Computed values

1. Zn3MnS4 (P3m1): r²SCAN and HSE06 strongest infrared line wavenumber 274 cm^-1, absolute infrared intensity of the most intense band 736 km/mol, total infrared absorption intensity 2107 km/mol, highest polar longitudinal optical phonon frequency 349 cm^-1
2. Cs₂NaHoCl₆ (Fm3̄m, no. 225): r²SCAN+rVV10 and r²SCAN strongest infrared line wavenumber 262 cm^-1, absolute infrared intensity of the most intense band 776 km/mol, total infrared absorption intensity 1301 km/mol, highest polar longitudinal optical phonon frequency 296 cm^-1
3. Ag₃AsSe₃ (R3c, no. 161): DFT (r2SCAN) strongest infrared line wavenumber 227 cm^-1, absolute infrared intensity of the most intense band 243 km/mol, total infrared absorption intensity 516 km/mol, highest polar longitudinal optical phonon frequency 244 cm^-1
4. barium pyroarsenate (P1̄, no. 2): DFT (r2SCAN) strongest infrared line wavenumber 709 cm^-1, absolute infrared intensity of the most intense band 668 km/mol, total infrared absorption intensity 5384 km/mol, highest polar longitudinal optical phonon frequency 925 cm^-1
5. Ca₃AsN (Pnma, no. 62): DFT (r2SCAN) strongest infrared line wavenumber 350 cm^-1, absolute infrared intensity of the most intense band 1201 km/mol, total infrared absorption intensity 4860 km/mol, highest polar longitudinal optical phonon frequency 502 cm^-1
6. Ca₂BN₂F (Pnma, no. 62): DFT (r2SCAN) strongest infrared line wavenumber 1758 cm^-1, absolute infrared intensity of the most intense band 1364 km/mol, total infrared absorption intensity 4222 km/mol, highest polar longitudinal optical phonon frequency 1821 cm^-1
7. NaO3 (Imm2): r²SCAN and HSE06 strongest infrared line wavenumber 890 cm^-1, absolute infrared intensity of the most intense band 570 km/mol, total infrared absorption intensity 844 km/mol, highest polar longitudinal optical phonon frequency 1101 cm^-1
8. Sr₃FeO₄F (I4/mcm, no. 140): r²SCAN+U and HSE06 strongest infrared line wavenumber 609 cm^-1, absolute infrared intensity of the most intense band 1123 km/mol, total infrared absorption intensity 4928 km/mol, highest polar longitudinal optical phonon frequency 709 cm^-1
9. NaUO₂(BO₃) (Pbcm, no. 57): DFT (r2SCAN) strongest infrared line wavenumber 1158 cm^-1, absolute infrared intensity of the most intense band 2082 km/mol, total infrared absorption intensity 7327 km/mol, highest polar longitudinal optical phonon frequency 1408 cm^-1
10. FeB2O4 (P-1): r²SCAN+U and HSE06 strongest infrared line wavenumber 1008 cm^-1, absolute infrared intensity of the most intense band 1838 km/mol, total infrared absorption intensity 6332 km/mol, highest polar longitudinal optical phonon frequency 1246 cm^-1
11. BaZnSi3O8 (P-1): DFT (r2SCAN) strongest infrared line wavenumber 973 cm^-1, absolute infrared intensity of the most intense band 1182 km/mol, total infrared absorption intensity 8855 km/mol, highest polar longitudinal optical phonon frequency 1179 cm^-1
12. AgNO3 (R3c): DFT (r2SCAN) strongest infrared line wavenumber 1316 cm^-1, absolute infrared intensity of the most intense band 2399 km/mol, total infrared absorption intensity 2786 km/mol, highest polar longitudinal optical phonon frequency 1420 cm^-1
13. MgS₂ (Pa3̄, no. 205): DFT (r2SCAN) strongest infrared line wavenumber 291 cm^-1, absolute infrared intensity of the most intense band 444 km/mol, total infrared absorption intensity 877 km/mol, highest polar longitudinal optical phonon frequency 360 cm^-1
14. M'-lutetium tantalate: DFT (r2SCAN) strongest infrared line wavenumber 657 cm^-1, absolute infrared intensity of the most intense band 1103 km/mol, total infrared absorption intensity 5800 km/mol, highest polar longitudinal optical phonon frequency 830 cm^-1
15. h-boron nitride (P6₃/mmc, no. 194): r²SCAN+rVV10 and r²SCAN strongest infrared line wavenumber 1370 cm^-1, absolute infrared intensity of the most intense band 2362 km/mol, total infrared absorption intensity 2469 km/mol, highest polar longitudinal optical phonon frequency 1623 cm^-1 [observed: BN (cubic, F-43m): zone-centre LO phonon = 1305 cm⁻¹ (polycrystal, Raman scattering)]
16. calcium fluoride (P4₂/mnm, no. 136): DFT (r2SCAN) strongest infrared line wavenumber 354 cm^-1, absolute infrared intensity of the most intense band 405 km/mol, total infrared absorption intensity 827 km/mol, highest polar longitudinal optical phonon frequency 504 cm^-1 [observed: CaF2 (fluorite, Fm-3m): zone-centre LO phonon = 472 cm⁻¹ (80 K)]
17. SnSiSe4 (P-42c): r²SCAN+rVV10 and r²SCAN strongest infrared line wavenumber 396 cm^-1, absolute infrared intensity of the most intense band 537 km/mol, total infrared absorption intensity 1524 km/mol, highest polar longitudinal optical phonon frequency 467 cm^-1
18. β-MoO3 (P21/c): DFT (r2SCAN) strongest infrared line wavenumber 149 cm^-1, absolute infrared intensity of the most intense band 2691 km/mol, total infrared absorption intensity 8621 km/mol, highest polar longitudinal optical phonon frequency 1016 cm^-1
19. weberite-type Na₂Te₂O₇: DFT (r2SCAN) strongest infrared line wavenumber 666 cm^-1, absolute infrared intensity of the most intense band 1330 km/mol, total infrared absorption intensity 7519 km/mol, highest polar longitudinal optical phonon frequency 838 cm^-1
20. CaVP₂O₇ (P1̄, no. 2): r²SCAN+U and HSE06 strongest infrared line wavenumber 1134 cm^-1, absolute infrared intensity of the most intense band 1156 km/mol, total infrared absorption intensity 7430 km/mol, highest polar longitudinal optical phonon frequency 1240 cm^-1
21. Ca₅TeSe₄ (I4/m, no. 87): r²SCAN+rVV10 and r²SCAN strongest infrared line wavenumber 180 cm^-1, absolute infrared intensity of the most intense band 965 km/mol, total infrared absorption intensity 2941 km/mol, highest polar longitudinal optical phonon frequency 270 cm^-1
22. BaAsSe₂ (C2, no. 5): r²SCAN+rVV10 and r²SCAN strongest infrared line wavenumber 252 cm^-1, absolute infrared intensity of the most intense band 81.6 km/mol, total infrared absorption intensity 511 km/mol, highest polar longitudinal optical phonon frequency 265 cm^-1
23. calcium nitride bromide (R3̄m, no. 166): DFT (r2SCAN) strongest infrared line wavenumber 303 cm^-1, absolute infrared intensity of the most intense band 2035 km/mol, total infrared absorption intensity 2741 km/mol, highest polar longitudinal optical phonon frequency 501 cm^-1
24. Ca₄PdO₆ (R3̄c, no. 167): DFT (r2SCAN) strongest infrared line wavenumber 508 cm^-1, absolute infrared intensity of the most intense band 1348 km/mol, total infrared absorption intensity 7383 km/mol, highest polar longitudinal optical phonon frequency 637 cm^-1